## an interstitial O2 molecule in amorphous InGaZnO4 (cooled at 3 K/ps), at a site beside a void where it rests at charge 0 as a triplet O2 molecule, with O bonded to In at 2.58 Å, and O bonded to no metal
r²SCAN results
remark: a learned potential made the glass; not checked against measurements, and a related check on crystals missed; one site in one model
transition level below conduction band (0/-2): 0.52 eV
transition level below conduction band (0/-1): 0.65 eV
transition level below conduction band (-1/-2): 0.39 eV